Simulation summary

Compound, Symmetry, Theory, Remark, Energy of mixing from Ca5Se4Te and Cd5Se4Te in the I4/m structure [meV/atom]
Ca3Cd2Se4Te, Cm, r2SCAN meta-GGA, doubtful: the cell and its end members may not have kept one structure, 12.97